First-principles data

PET-MAD gives tetragonal Mn3Ni12Sb (001) [P4/mmm] a MLIP molecular adsorption energy of H2 (MLIP-relaxed structures) of -0.18 eV.
PET-MAD gives tetragonal Cr3GaN (100) [P-4m2] a MLIP molecular adsorption energy of H2 (MLIP-relaxed structures) of -0.61 eV.
PET-MAD predicts that tetragonal Mo5As4 (110) [I4/m] has a MLIP molecular adsorption energy of H2 (MLIP-relaxed structures) of -0.43 eV.
PET-MAD predicts that the (100) surface of TiSe2 [Fd-3m] has a MLIP molecular adsorption energy of H2 (MLIP-relaxed structures) of -0.10 eV.